Calculated properties

* WSe2 doped to 10^20.64 cm⁻³ with tantalum and grown at 900 °C with the anion chemical potential a fraction 0.6 of the way from the anion-poor to the anion-rich limit: VASP (PBEsol with hybrid band edges) (remark: an upper limit) log10 of the compensating charge density in cm⁻³ 12
* gallium-doped germanium grown at 800 °C with a dopant concentration of 10^19.92 cm⁻³: HSE (25% exact exchange in Si, 33% in Ge) defect energies with mass action (remark: an upper limit) log10 of the compensating charge density in cm⁻³ 12
* ZnTe doped to 10^18.15 cm⁻³ with phosphorus and grown at 750 °C with the anion chemical potential a fraction 0.42 of the way from the anion-poor to the anion-rich limit: our DFT code (r2SCAN) (remark: an upper limit) log10 of the compensating charge density in cm⁻³ 12
* Al-doped 4H-SiC (N_Al = 10^17.9 cm⁻³, T_growth = 1400 °C, anion share = 1): HSE06 defect energies in mass action (remark: an upper limit) log10 of the compensating charge density in cm⁻³ 12
* WS2 doped to 10^18 cm⁻³ with niobium and grown at 675 °C with the anion chemical potential a fraction 0.1 of the way from the anion-poor to the anion-rich limit: our DFT code (r2SCAN) (remark: an upper limit) log10 of the compensating charge density in cm⁻³ 12
* SnS doped to 10^18.6 cm⁻³ with sodium and grown at 300 °C with the anion chemical potential a fraction 1 of the way from the anion-poor to the anion-rich limit: HSE (33% exact exchange) defect energies in mass action (remark: an upper limit) log10 of the compensating charge density in cm⁻³ 12
* BAs doped to 10^18.72 cm⁻³ with beryllium and grown at 900 °C with the anion chemical potential a fraction 0.33 of the way from the anion-poor to the anion-rich limit: VASP (PBEsol with hybrid band edges) (remark: an upper limit) log10 of the compensating charge density in cm⁻³ 12
* boron-doped silicon grown at 1200 °C with a dopant concentration of 10^19.95 cm⁻³: HSE (25% exact exchange in Si, 33% in Ge) defect energies with mass action (remark: an upper limit) log10 of the compensating charge density in cm⁻³ 12
* diamond (C), doped with 10^20 cm⁻³ B, grown at 1700 °C: VASP (PBEsol with hybrid band edges) (remark: an upper limit) log10 of the compensating charge density in cm⁻³ 12
* GaSb doped to 10^18.16 cm⁻³ with zinc and grown at 400 °C with the anion chemical potential a fraction 0.62 of the way from the anion-poor to the anion-rich limit: VASP (PBEsol) (remark: an upper limit) log10 of the compensating charge density in cm⁻³ 12
* CuGaO2–CuAlO2 alloy (5% CuAlO2) doped with Ca to 10^17.7 cm⁻³, grown at 650 °C, anion share 0.5, copper share 0.6 and a hydrogen partial pressure of 10^0 bar, with a post-growth anneal at 500 °C: our DFT code (r2SCAN) (remark: hydrogen from H2 or its compound with the anion, whichever gives it the lower chemical potential; an upper limit) log10 of the compensating charge density in cm⁻³ 12
* Si with 37% Ge, doped with 10^19.4 cm⁻³ Ga, grown at 750 °C: our DFT code (r2SCAN) (remark: an upper limit) log10 of the compensating charge density in cm⁻³ 12
* BP doped to 10^17.3 cm⁻³ with beryllium and grown at 725 °C with the anion chemical potential a fraction 0.6 of the way from the anion-poor to the anion-rich limit: VASP (PBEsol with hybrid band edges) (remark: an upper limit) log10 of the compensating charge density in cm⁻³ 12
* GeO2 grown in a hydrogen ambient (10^0 bar, 1300 °C, anion share 1) with Ga at a doping level of 10^15 cm⁻³ and given a post-growth anneal at 1100 °C: our DFT code (r2SCAN) (remark: hydrogen from H2 or its compound with the anion, whichever gives it the lower chemical potential; an upper limit) log10 of the compensating charge density in cm⁻³ 12
* ZnTe with 10% CdTe, doped with 10^17.05 cm⁻³ P, grown at 750 °C with anion share 0 and 10^0 bar of hydrogen, annealed at 400 °C: our DFT code (r2SCAN) (remark: an upper limit) log10 of the compensating charge density in cm⁻³ 12
* CdTe doped to 10^16.5 cm⁻³ with phosphorus and grown at 700 °C with the anion chemical potential a fraction 0.6 of the way from the anion-poor to the anion-rich limit: HSE (33% exact exchange) defect energies in mass action (remark: an upper limit) log10 of the compensating charge density in cm⁻³ 12